Simulation summary

crystal, symmetry, functional, result
Br8Na3Os, "C222, #21", r2SCAN+rVV10, Os spin moment magnitude (with SOC) 1.53 μB; net spin moment μS from a spin-orbit calculation 0.14 μB per formula unit
Al6Cu6Mg, "Immm, #71", r²SCAN, elastic shear modulus 60.4 GPa; Young's modulus of elasticity 155 GPa; Poisson's ratio ν 0.28; ρ 5.22 g/cc; bulk modulus −V(∂P/∂V) 120 GPa; universal anisotropy index A^U 0.24